Calculated properties

AgAuI₂ (#160), (112̄0)-oriented surface, 4.6 Å film / PBE0@PBE / calculated smallest direct gap: 3.257 eV
AlGaNP (#156) / PBE (remark: doubtful: it includes the strain energy of another functional's geometry) / energy of formation: -0.4 eV/atom
LiRuZn2 (Fm-3m), neutral Zn vacancy, 32-atom cell / r²SCAN+SOC / density of states within about 0.4 eV of the Fermi level: 0.525 states/eV per atom
ScGaO₃ (#148) / MACE-MPA-0+D3(BJ) (machine-learned potential) / volume: 11 Å³/atom
BaCo2As2 (I4/mmm), (101) surface, 7.4 Å film / PBEsol / mean distance to the nearest neighbour: 2.456 Å / distance between the film's outermost nuclei: 6.232 Å / shortest distance between two atoms: 2.226 Å
Si₇CGe₆ (#8), Ga-on-Si substitution (site 3 of 7), 7.14% Ga / LDA / lattice constant a: 12.48 Å / lattice constant b: 3.771 Å / lattice constant c: 11.41 Å / mean distance from the doped site to its 4 nearest neighbours: 2.389 Å / change in volume per atom: 0.494 %
thortveitite-type Mg2As2O7 (C2/m), (110) surface, 5.1 Å film / HSE06@PBE (remark: doubtful: the cells may differ in a second way, such as a distortion that only some of them made, so their differences needn't come from the stated change) / calculated band gap: 5.4 eV
InGaN2 (Pmn21), (100) surface, 6.7 Å film / PBEsol / mean distance to the nearest neighbour: 1.937 Å / distance between the film's outermost nuclei: 5.331 Å / shortest distance between two atoms: 1.839 Å